DFT results

A neutral Zn vacancy (site 1 of 2) in MgCdZn2O4 [I-4] (32-atom cell) was studied in r²SCAN (remark: doubtful), where its calculated largest gap near E$_{F}$ equals 0.955 eV.

Within AK13, rhombohedral KNbO$_{3}$ is found to have a calculated largest gap near E$_{F}$ of 2.905 eV and a calculated electronic gap between occupied and empty levels of 2.905 eV.